First-principles data

4H-silicon carbide in P6_3mc, No. 186, niobium replacing carbon, 4H polytype, quasi-cubic (k) C site, charge +2, 1 unpaired electron, Nb relaxed off the site / PBEsol (remark: from a small supercell, whose images affect the defect strongly) / closest Nb···C contact distance among C atoms adjacent to Nb or to its site before relaxation: 2.28 Å / Nb–C bond-stretching force constant (closest C atom among the neighbours of Nb and of its original site): 8.6 eV/Å² / distance r(Nb–Si) to the 2 nearest Si atoms adjacent to Nb or to its site before relaxation: 2.34 Å / longitudinal force constant between Nb and each of the 2 nearest Si atoms neighboring it or its starting site: 14.9 eV/Å² / interatomic distance from Nb to its 3rd nearest Si among the neighbours of Nb and of its original site: 2.34 Å / Nb–Si stretching force constant for the 3rd nearest Si among the neighbors of Nb and of its initial site: 12.0 eV/Å²